We ran DFT-r2SCAN on SrMoPO2 (space group P4/mmm) (at 12 GPa) and found that its volumetric strain is -6.814 %.

When Cd2OSe (space group I-42d) (at 4 GPa) is calculated with DFT-HSE06, the volumetric strain is -4.759 %.

We ran DFT-HSE06 on Ca4Ti3O10 (space group I4/mmm) (at 20 GPa) and found that its volumetric strain is -8.920 %.

When tetragonal CHN (at 2 GPa) is calculated with HSE06+D3, the volumetric strain is -17.59 %.

We ran r2SCAN+D3(BJ) on MgSn3O4 (space group P4mm) (at 1 GPa) and found that its volumetric strain is -3.673 %.

When Ti3Co2Cu2 (space group I4/mmm) (at 9 GPa) is calculated with DFT-PBEsol, the volumetric strain is -4.948 %.

We ran DFT-r2SCAN on CePtSi (space group I41md) (at 4.5 GPa) and found that its volumetric strain is -3.256 %.

When Nb7Co6 (space group R-3m) (at 12 GPa) is calculated with DFT-r2SCAN, the volumetric strain is -4.731 %.

We ran r2SCAN+D3(BJ) on NbPtS2Se2 (space group Pm) (at 3 GPa) and found that its volumetric strain is -6.694 %.

When Pt2Si3 (space group P6_3/mmc) (at 8 GPa) is calculated with DFT-r2SCAN, the volumetric strain is -3.942 %.

When LaLuCu2O6 (space group R32) (at 8 GPa) is calculated with DFT-r2SCAN, the volumetric strain is -3.858 %.

When AgCuIn (space group P-6m2) (at 3 GPa) is calculated with DFT-r2SCAN, the volumetric strain is -2.797 %.